Computed values

Crystal, Functional, Remark, Result
R3̄m RbErS₂(0001)/Cmcm Ta₃N₅(001) heterostructure, r2SCAN+rVV10 with HSE06 band edges, 4f levels left out, valence band offset (RbErS₂ relative to Ta₃N₅) 1.89 eV; conduction band offset (RbErS₂ relative to Ta₃N₅) 2.82 eV
P-4m2 HgCdTe2(112) [zincblende (110)] on Pnma Rb2ZnCl4(010), r2SCAN+rVV10 with HSE06 band edges, -, valence band offset (HgCdTe₂ relative to Rb₂ZnCl₄) 2.81 eV; conduction band offset (HgCdTe₂ relative to Rb₂ZnCl₄) -2.72 eV